Computed values

compound & space group & functional & remark & result \\
\hline
MoRe7Fe4 & R3m, no. 160 & r2SCAN & - & G 85 GPa; elastic modulus (E) 231 GPa \\
CsGaSe2-mC16 & C2/c & HSEsol & - & calculated band-gap energy 3.5 eV \\
MnRu2Se5 & Cmc2_1, no. 36 & PET-OMat, harmonic, on a structure that the potential relaxed and DFT didn't & - & lowest Γ-point optical phonon frequency from a machine-learned potential (negative if imaginary) 19 cm-1; highest Γ-point phonon frequency without LO-TO splitting (machine-learning potential) 274 cm-1; MLIP-predicted frequency of the softest cell-doubling mode (negative for an unstable mode) -43 cm-1; MLIP minimum phonon frequency ω_min (negative if imaginary, otherwise 0) -43 cm-1; phonon ω_max (MLIP) 274 cm-1 \\
TaOI2Cl & C2/m & r2SCAN+rVV10 & - & calculated min. direct gap 1.40 eV \\
CaTiSe2 & P2/c, no. 13 & r2SCAN & - & mean atomic volume 23 A^3/atom \\
Zr2TiN4 & Pnma, no. 62 & r2SCAN & - & mean atomic volume 11 A^3/atom \\
K2Mg3SiAs4 & C222, no. 21 & r2SCAN+rVV10 & - & enthalpy of formation -0.7 eV atom⁻¹ \\
Al2O(P2O7) & C2/c, no. 15 & HSE06 & - & calculated min. direct gap 6.89 eV \\
Rb2KI2 & P4/nmm, no. 129 & rev-vdW-DF2 & - & calculated density 2.80 g/cm³; decomposition energy (negative if stable) 32 meV per atom; total density of states (TDOS) at E_F 0.23 per eV per atom \\
InGa2AlO6 & P21/m & r2SCAN & - & net spin moment 0.0 μB/atom \\
SrZn & Cmcm, no. 63 & r2SCAN & the magnetic order is undecided & maximum on-site magnetic moment 0.03 μ_B; saturation magnetisation μ_0M_s 0.03 T; magnitude of the spin polarisation P at the Fermi energy 3 % \\
Sc2ZrFe2Ru4Sb3 & I4/mmm, no. 139 & PBEsol & - & calculated density 9.53 g/cm³; decomposition energy (negative if stable) 96 meV per atom; total density of states (TDOS) at E_F 0.14 per eV per atom \\